First-principles data

Be2Zn3SSe4 (I-4m2), Te substituting for S, 1 in 5 | HSE06 hybrid DFT | calculated maximum bandgap in the neighbourhood of the Fermi energy: 3.018 eV | calculated E_LUMO − E_HOMO: 3.018 eV
ScPt2Ag (I4/mmm, tetragonal), Cd dopant on an Ag site, 1 of 8 replaced | vdW-DF-C09 | density of electronic states g(E) within roughly 0.4 eV on either side of the Fermi level: 0.354 states/eV per atom
MnAu5Cu2 (Pbam, orthorhombic), neutral Cu vacancy, relative to the pure elements, supercell of 32 atoms | r2SCAN meta-GGA | ΔE_f: 0.43 eV
CoNi2Zn (1 0 0) surface (I4/mmm, tetragonal), 5.3 Å slab | r2SCAN meta-GGA | surface formation energy: 2.02 J m-2
K2OsBr6 (potassium hexabromoosmate(IV)) (C2/m, monoclinic), (0 0 1)-oriented surface, 17.8 Å slab | HSE06 hybrid DFT | maximum local spin moment: 1.477 μB
Co5Pt2Ni (R3m), Cu substituting for Co (site 3 of 5), 20% Cu | PBEsol+DMFT | long-time d-shell moment in the paramagnet (maximum over sites): 1.534 μB | largest instantaneous d-electron local moment: 1.885 μB
B20 nickel monosilicide (P213, cubic), Cu dopant on a Si site, 1 of 16 replaced | HSE06 hybrid DFT | ΔE_sub: -1.28 eV
AgNCO (P21/m), Se substituting for N, 1 in 12 | HSE06+D3(BJ) | calculated maximum bandgap in the neighbourhood of the Fermi energy: 2.557 eV | calculated E_LUMO − E_HOMO: 1.340 eV | cell spin magnetic moment: 1 μB | maximum local spin moment: 0.200 μB
Sc2Pd3Al (P-3m1), (10-10) surface, 3.9 Å film | HSE06 hybrid DFT (remark: doubtful: it includes the strain energy of another functional's geometry) | surface formation energy: 1.50 J m-2
Zr2RuZn (1 1 0) surface (P4/mmm, tetragonal), 11.5 Å slab | DFT-LDA | density of electronic states g(E) within roughly 0.2 eV on either side of the Fermi level: 0.583 states/eV per atom
MgAs2 (I4122, tetragonal), Sc dopant on a Mg site, 1 of 8 replaced | TASK | calculated maximum bandgap in the neighbourhood of the Fermi energy: 1.197 eV | calculated E_LUMO − E_HOMO: 0.000 eV
WMoO6 (Pm), sheet, 2 layers | r²SCAN+rVV10 | calculated E_g^dir: 2.084 eV